According to DFT-HSE06, the (110) face of Ni$_{3}$PtCo in I4mm, No. 107 (7.3 Å film) has a DOS near E$_{F}$ (about ±0.2 eV) of 0.284 states/eV per atom, a spin polarization near E$_{F}$ of 1.42 % and a maximum spin magnetic moment on a single atom of 2.117 μ_B.
According to DFT-HSE06, ZnPt$_{2}$Fe in P4/mmm, No. 123 has a net magnetic moment μ of 0.95 μB/atom.
According to DFT-r2SCAN, Al$_{4}$NiY in P2$_{1}$/m, No. 11 has a DOS near E$_{F}$ (about ±0.4 eV) of 0.292 states/eV per atom.
According to DFT (LDA), the (11-20) surface of VCo2Si3 in R3m (3.7 Å film) has a WF of 4.80 eV.